First-principles data

When (H3O)2Sr(SO4)2 in R-3 is calculated with an optimally tuned hybrid with spin-orbit coupling, the calculated band gap is 10.36 eV.

Measurements on Cs2O (hexagonal, R-3m) find a formation enthalpy of -346 kJ/mol (298 K). When Cs2O in #137 is calculated with DFT-PBE, the formation energy is -0.90 eV per atom.

When LiYZr2O6 in #26 is calculated with DFT-r2SCAN, the magnetic moment is 0.00 μB per atom.

In experiments on FeVO4 (P-1), the density is 3.6 g/cm³. When FeVO4 in #30 is calculated with DFT-r2SCAN, the density is 4.76 g/cm³ and the cohesive energy is 5.58 eV/atom.

Measurements on CuFeO2 (R-3m) find a density of 5.52 g/cm³ (delafossite, synthetic). We ran DFT-r2SCAN on delafossite CuFeO2 and found that its density is 5.55 g/cm³ and its cohesive energy is 4.78 eV/atom.

When NiMnS2 in #156 is calculated with DFT-r2SCAN, the magnetic moment is 0.75 μB per atom.

We ran DFT-r2SCAN on the L12 La3In(100) surface and found that its surface energy is 0.80 J/m².

Experiment gives RhBi3 (β) a density of 11 g/cm³ (metastable phase, X-ray). We ran DFT-PBE on RhBi3 in #204 and found that its density is 10.34 g/cm³, its energy above competing phases is 12 meV/atom, its cohesive energy is 3.47 eV/atom and its states at Fermi level is 0.127 per eV per atom.

We ran DFT-HSE06 on KAuF4 in Pm-3m and found that its calculated least direct gap is 4.86 eV.

When Mn2Co4GaTe in #123 is calculated with DFT-r2SCAN, the formation energy is -0.13 eV per atom.

When Ba9Dy4Ga2O18 in #165 is calculated with DFT-HSE06, the density is 7.01 g/cm³ and the energy above competing phases is 45 meV/atom.

When NaBaFe2O6 in #123 is calculated with DFT-r2SCAN, the density is 5.44 g/cm³, the cohesive energy is 4.69 eV/atom and the states at Fermi level is 0.277 per eV per atom.